Computed values

## cubic MoMnFeGa [F-43m, No. 216]
DFT (PBEsol) results
remark: without LO-TO splitting
top zone-centre optical mode: 294 1/cm

## monoclinic SnZrNb2S8 [P2/m, No. 10], neutral antisite Sn on the Nb sublattice (SnNb) (site 2 of 2), relative to the pure elements, supercell of 24 atoms
HSE06+D3(BJ) results
remark: doubtful: it includes the strain energy of another functional's geometry
E_form: 1.62 eV

## triclinic MnAs2F12 [P-1, No. 2], 2D form, 1L
HSEsol results
calculated energy band gap: 5.20 eV

## rhombohedral Zn2HfGeO6 [R3, No. 146]
DFT (r2SCAN) results
me*: 0.34 m_e